DFT results

| Crystal | Space group | System | lab value | Method | Remark | Calculated energy band gap [eV] |
|---|---|---|---|---|---|---|
| InAgS$_{2}$ (100) surface | Pmn2$_{1}$ | 8.2 Å thick | bulk InAgS2 (chalcopyrite, I-42d): band gap = 1.9 eV | r2SCAN+D4 | - | 1.52 |
| CsRbAu2S4 | P4/m | - | - | DD-r2SCANH | - | 2.41 |
| NiRh$_{2}$Se$_{6}$ | P-1 | - | - | HLE17 | - | 0.00 |
| TiGeO$_{4}$ (001) surface | P2$_{1}$/c | 4.9 Å thick | - | DFT-HSE06 | - | 4.08 |
| Pd$_{2}$SrSb$_{2}$ | - | film, in (100) orientation,, thickness ~14 Å, Pt replacing the outermost Pd atoms | - | HISS | - | 0.00 |
| Ta4Re3Ir | Pmmm | - | - | DFT-HSE06 | - | 0.00 |
| PtCo$_{2}$Fe$_{3}$ (10-10) surface | P-3m1 | 14.0 Å thick | - | DFT-HSE06 | - | 0.00 |
| NiPd$_{3}$Fe$_{2}$Mn$_{2}$ | F222 | - | - | PBEsol+DMFT | - | 0.00 |
| WTe3 | P21/m | - | - | DFT-HSE06 | - | 0.00 |
| Bi$_{2}$SrO$_{6}$ | P-31m | - | optical gap = 2.0 eV (diffuse reflectance) | HSE06@PBE | - | 2.75 |
| GaNiHf (10-10) surface | P-62m | 11.8 Å thick | - | optB88-vdW | - | 0.00 |
| SnNbY (100) surface | P4/nmm | 8.3 Å thick | - | DFT-HSE06 | - | 0.00 |
| Sc3RhAl3Sn2 | P-62m | (10-10) surface, 18.0 Å film | - | HISS | - | 0.00 |
| HgMg$_{2}$S$_{3}$ | Fdd2 | - | - | DFT-HSE06 | - | 2.75 |
| RhNb$_{4}$Ti$_{4}$ (110) surface | I4/mmm | 13.6 Å thick | - | DFT-HSE06 | - | 0.00 |
| Ga$_{5}$P$_{2}$As$_{2}$Sb | C2 | - | - | DFT-r2SCAN | - | 1.28 |
| Ga$_{6}$Ni$_{4}$Ca | P-6m2 | - | - | optB88-vdW | - | 0.00 |
| WU$_{2}$ (100) surface | I4/mmm | 5.1 Å thick | - | DFT-HSE06 | - | 0.00 |
| Y3RhAlIn2Ge2 | Ama2 | - | - | DFT-HSE06 | - | 0.00 |
| RbK4CuSb2 | R-3m | (11-20) surface, 11.8 Å film | - | DFT-HSE06 | - | 0.78 |
| RuRh2Pt | I4/mmm | (100) surface, 3.8 Å film | - | HISS+SOC | - | 0.00 |
| WHfSi$_{2}$C$_{4}$ | P3m1 | - | - | HSE12s+SOC | - | 0.00 |
| PbY$_{2}$Te$_{4}$ (001) surface | C2/m | 6.8 Å thick | - | DFT-HSE06 | - | 0.71 |
| BaMgAu2Al2 | P-3m1 | (11-20) surface, 9.0 Å film | - | DFT-r2SCAN | - | 0.00 |
| YbKS$_{2}$ | - | film, in (11-20) orientation,, thickness ~8 Å, Na replacing the outermost K atoms | - | DFT-r2SCAN | 4f levels left out | 2.67 |
| MoNbN (100) surface | P4/nmm | 6.1 Å thick | - | HISS | - | 0.00 |
| BiRuO$_{4}$ (001) surface | P2$_{1}$/c | 7.3 Å thick | - | DFT-HSE06 | doubtful | 0.31 |
| V3Mo | Cmcm | (010) surface, 8.4 Å film | - | DFT-PBEsol | - | 0.00 |
| YLa$_{2}$Mg | I-4m2 | - | - | LDA+SOC | - | 0.00 |
| SnPt$_{2}$SrAs (100) surface | P2$_{1}$/m | 9.1 Å thick | - | DFT (LDA) | - | 0.00 |
| HgCdS$_{2}$ (100) surface | P-4m2 | 6.2 Å thick | - | DFT-r2SCAN | - | 1.53 |
| AuMoTi$_{2}$ (110) surface | Fm-3m | 6.7 Å thick | - | HISS | - | 0.00 |